Calculated properties

DD-RSH-CAM run on PtO2N2 (space group R-3m, No. 166), Cl_O center finished: (+/0) defect level above the top of the valence band = 2.42 eV, (+/0) defect level below the bottom of the conduction band = 2.34 eV